formula & space group & functional & volume [Å³/atom] \\
\hline
ordered Mg0.25Cd0.75S0.5Te0.5 & Fmm2 & r2SCAN meta-GGA & 29.4 \\
SrCaO2 & R-3m & DFT (PBEsol) & 15.1 \\
Al4SbBi3 & P-43m & DFT (PBEsol) & 31.3 \\
CsLiSnBr4Cl2 & C2 & HSE06 hybrid DFT & 36.6 \\
ordered In0.75Al0.25N & Amm2 & PET-OMat-S+D3(BJ) (machine-learned potential) & 14.3 \\
Al4NPAs2 & Amm2 & GFN1-xTB (tight binding) & 19.0 \\
ordered NaMg0.5Hg0.5F3 & R3 & DFT (PBEsol) & 13.4 \\
Pb2CdSSe2 & P-3m1 & DFT (PBEsol) & 25.4 \\